Computed values

r2SCAN meta-GGA run on Cu4AuZn3 intermetallic (#51) finished: R at λ = 450 nm = 51 %, R at λ = 550 nm = 80 %, R at λ = 633 nm = 87 %, R at λ = 650 nm = 87 %
HSE06 hybrid DFT run on C20H22Cl2N2O6PdS2 (#2) finished: calculated band gap Eg = 2.5 eV
r2SCAN meta-GGA run on Y3Pd2Ga7 intermetallic (#65) finished: unscreened plasma frequency = 4.39 eV, √⟨v_F²⟩ = 5.97 ×10⁵ m/s, product of resistivity and mean free path = 16.5 ×10⁻¹⁶ Ω m², lowest Drude plasma frequency = 2.70 eV, max. plasma freq. = 5.10 eV, ρ0λ along the best axis = 12.9 ×10⁻¹⁶ Ω m²
HSE06 hybrid DFT run on Tl2HfI4Cl2 (#12) finished: calculated smallest direct gap = 2.92 eV, calculated Eg (with SOC) = 2.83 eV, calculated min. direct gap (incl. SOC) = 2.83 eV